Compound  Space group  System  Functional  Result  expt.
VB<sub>2</sub>O<sub>4</sub>  C2/c, no. 15  transition: Néel  HSE06 fit to orders  MFA antiferromagnetic ordering temperature T_N by total-energy mapping with the HSE06 hybrid functional 1229 K; Curie-Weiss temperature from HSE06 energy mapping -1246 K; spin-wave bandwidth (HSE06, total-energy mapping) 211 meV; magnon speed from a fit to HSE06 energies of magnetic configurations 70.9 km/s  -
AgCu<sub>5</sub>P<sub>2</sub>  P4/nmm, no. 129  -  r²SCAN+rVV10  cell volume per atom 13.6 Å³/atom  -
SnCuV<sub>2</sub>  P4mm, no. 99  -  r2SCAN  maximum local magnetic moment 1.80 μ_B; saturation magnetization 0.00 T; magnitude of the spin polarisation of the Fermi-level density of states 0.00 %  -
Mo2SiO6  C2/m  -  r2SCAN  enthalpy of formation -2.25 eV per atom  -
cobalt monoxide  Cccm, no. 66  -  HSE06  maximum local magnetic moment 2.54 μ_B; saturation magnetization 0.00 T; E(lowest non-FM order) − E(FM) -24 meV per magnetic atom  CoO (rock salt, Fm-3m): ordered moment = 3.8 μB (for Co)
Hg<sub>2</sub>RbO<sub>2</sub>  P-1, no. 2  -  HSE06  calculated band-gap energy 2.55 eV  -
HfTi5Cr6Ge6  P21/m  -  r2SCAN  enthalpy of formation -0.45 eV per atom  -
Sn<sub>2</sub>InAgAs<sub>4</sub>  I-4, no. 82  -  r²SCAN+rVV10  cell volume per atom 27.5 Å³/atom  -
iron(III) antimonate  Pnc2, no. 30  -  r²SCAN+U  cell volume per atom 10.9 Å³/atom  -
Mn<sub>2</sub>Ti  R-3m, no. 166  double counting: fixed, bands: pbesol, kelvin: 600  PBEsol+DMFT at 600 K with a fixed double counting  DMFT magnetic-ion character of the band-edge states (lesser of the two edge values, 0 if there is no gap or a broad band defines it) 0.00 %; mean persistent Mn moment (DMFT) 0.90 μ_B  -
TiMn<sub>2</sub>Ba<sub>4</sub>SbO<sub>11</sub>  I4<sub>1</sub>md, no. 109  -  r2SCAN  enthalpy of formation -2.70 eV per atom  -
Be<sub>2</sub>LiBO<sub>4</sub>  Pmn2<sub>1</sub>, no. 31  -  HSE06  calculated band-gap energy 9.73 eV  -